Computed values

compound, symmetry, method, shear modulus [GPa], Young's modulus [GPa]
perovskite ThTaN3, -, r2SCAN, 151, 379
In3AlO6, No. 148, r2SCAN+rVV10, 78, 206
Co2MnGa, No. 123, r2SCAN, 99, 247
Zr2Fe3Si, No. 194, r2SCAN, 100, 245
RbEr2Cu3Se5, No. 63, r2SCAN, 32, 79
ScRh3Ga2, No. 65, r2SCAN, 75, 198
LaMnCuP2, I-4m2, r2SCAN, 41, 107
YZn11, No. 141, r2SCAN, 54, 136
Ti2TaGe2, P4/mbm, r2SCAN, 98, 244
DyMoB4, Pbam, r2SCAN+rVV10, 205, 473
Cs8MnAu8I15Br8, No. 1, r2SCAN+rVV10, 7, 18
Ho2MgGe2, No. 127, r2SCAN, 63, 151